First-principles data

dissociation of adsorbed RuCl2(CO)3 into RuCl(CO)3* and Cl* on Al-terminated RuAl(100) bearing 3.7 C2H5 per nm², 1.07 nm² cell; rev-vdW-DF2 (remark: the layer rearranges into a higher form than its reference, and a lower one may exist); TS Ru···Cl distance (bond cleavage): 3.25 Å; transition-state imaginary-mode wavenumber with immobile slab atoms, sign dropped: 73 cm-1; q_Bader(ads) at the TS: -2.27 e; zero-point energy correction to the forward activation energy: -0.03 eV